We ran HISS+SOC on L12 TiPt3 (8 GPa) and found that its calculated bandgap is 0.00 eV. We ran PET-OMat-S (machine-learned potential) on Mg4HgSSe4 [R3m] and found that its bulk modulus K is 46 GPa. We ran HSE on Co3In2Ge2 [Immm] and found that its calculated bandgap is 0.00 eV. When Ba2SbAsO7 [Imma] is calculated with r²SCAN (remark: doubtful: the cell and its end members may not have kept one structure), the ΔH_mix relative to Ba2Sb2O7 (Imma) and Ba2As2O7 (Imma) is -30.19 meV atom⁻¹. We ran DFT-LDA on Ba2SrIn2 [P-3m1] and found that its near-Fermi-level density of states (DOS, window half-width ≈ 0.2 eV) is 0.844 states/eV per atom. When Cd2Mg4S5Se [R3m] is calculated with r2SCAN+D3(BJ), the volume is 23.8 A^3/atom. When GaAl4P2As3 [I-4m2] (under uniaxial strain of +1.5% in the [110] direction, other dimensions fixed) is calculated with r²SCAN, the calculated bandgap is 1.80 eV. We ran HSE06+D3(BJ) on In4Sb2S3 [P-3m1] and found that its calculated bandgap is 0.00 eV. When Cu2CdPbO2Te2 [Fmm2] (at 2 GPa) is calculated with HSE, the calculated bandgap is 0.00 eV. When YbNi4Au [F-43m] is calculated with HSE, the calculated bandgap is 0.00 eV. We ran GGA-PBEsol on ordered TiIn0.2Al0.8 [P4/mmm] (remark: without LO-TO splitting) and found that its top zone-centre optical mode is 321 1/cm. When NaZnP [P4/nmm] is calculated with GGA-PBEsol, the lowest zone-center optical phonon frequency (negative if imaginary) is 109.5 1/cm, the directionally averaged lattice thermal conductivity κL at 300 K is 3.244 W/(m·K), the in-plane (⊥ c) lattice thermal conductivity at 300 K is 3.778 W/(m·K), the lattice thermal conductivity in the c direction at 300 K is 2.177 W/(m·K) and the average lattice thermal conductivity of the isotopically pure crystal at 300 K is 3.277 W/(m·K). When LiAlS2 [P-3m1] is calculated with GGA-PBEsol, the static relative permittivity is 14.3. We ran GGA-PBEsol on Sc2TiB6 [P6/mmm] and found that its volume is 9.3 A^3/atom. When CaLaAuCu [F-43m] is calculated with SOGGA, the volume is 23.1 A^3/atom. When ordered Zn0.25Cd0.75O [Pm-3m] is calculated with DFT-LDA (remark: doubtful: the cell and its end members may not have kept one structure), the ΔH_mix relative to ZnO (Fm-3m) and CdO (Fm-3m) is 78.02 meV atom⁻¹. When W2Co3Al [Cmmm] (-3.6% biaxial strain in the (001) plane) is calculated with r²SCAN, the calculated bandgap is 0.00 eV. When BaZnGaSn2 [I-4m2] is calculated with GGA-PBEsol, the intrinsic resistivity at 300 K is 32.4 μΩ-cm. When D022 TaNi3 [I4/mmm] (-2.4% biaxial strain in the (001) plane) is calculated with WC, the calculated bandgap is 0.00 eV. We ran GGA-PBEsol on HgAsP [R3m] and found that its volume is 23.9 A^3/atom. We ran GGA-PBEsol on B19 VPt (+4.5% [001] uniaxial strain) (remark: without LO-TO splitting) and found that its top zone-centre optical mode is 245 1/cm. When Sr6STeSe4 [C2/m] (at the lattice parameters of Ba6STeSe4) is calculated with SOGGA11, the calculated minimum direct band gap is 2.689 eV. When HgBe3S2Se2 [Pmm2] (-0.8% biaxial strain in the (001) plane) is calculated with evGW0@r2SCAN, the calculated bandgap is 2.68 eV. We ran PET-OMat-S (machine-learned potential) on TiSiC2 [P6_3mc] (remark: doubtful) and found that its directionally averaged lattice thermal conductivity κL at 300 K is 46.30 W/(m·K), its in-plane (⊥ c) lattice thermal conductivity at 300 K is 56.27 W/(m·K), its lattice thermal conductivity in the c direction at 300 K is 26.37 W/(m·K) and its average lattice thermal conductivity of the isotopically pure crystal at 300 K is 48.04 W/(m·K).